clean (110) surface of molybdenum in comparison with amorphous SiO2 bearing 4.1 OH per square nanometer, initial uptake of bis(cyclopentadienyl)dihydridomolybdenum after the inhibitor aniline (100 Pa; a full layer wherever it stays), p_precursor = 10 Pa by transition-state theory on r²SCAN+rVV10 (no better than guessing on published processes) (remark: this method missed its lab check on sticking probabilities; first steps on ideal surfaces, not a film's selectivity; one patch of a glass that a learned potential made; the slab has a lower form; this approach missed its lab check on selectivity; uptake on Mo(110) is rough; uptake on SiO2 may be too high) → log10 of the uptake selectivity for Mo(110) over SiO2 (ratio of rates) at 350 °C -10.8